First-principles data

| Formula | System | Functional | Remark | gas-phase electronic energy component of the Gibbs free energy of activation at 25 °C [kJ/mol] | Solvation part of ΔG_act (continuum model, T = 25 °C) [kJ/mol] | ZPE correction to the activation free energy at 25 °C [kJ/mol] | Thermal contribution to the activation enthalpy (excluding zero-point energy) at 25 °C [kJ/mol] | −TΔ‡S (25 °C) [kJ/mol] |
|---|---|---|---|---|---|---|---|---|
| aqueous cleavage of the Si-Si bond of Si(OSiH3)(SiH3)(OH)-SiH3 (a cluster model of silicon with oxygen) by HF | 3 extra explicit H2O, [etchant] = 1 M, associative pathway | ωB97M-V/SMD//B3LYP-D4 | this method missed its lab check | 89.8 | -76.3 | 6.1 | -1.9 | 55.0 |